With DFT-HSE06, we obtain for the Y–Y complex (YLa–YLa) in hexagonal lanthanum oxide (charge +1, spin 1/2, about Cs symmetry, nucleus: La with 7 O at 2.37 to 2.71 Å, 4.34 Å from the atom with the most spin) (remark: the isotropic part lacks core polarization) a ¹³⁹La Fermi contact hyperfine coupling of 8.14 MHz and an anisotropic HF constant b of ¹³⁹La (defined by A∥ = a + 2b) of 5.26 MHz.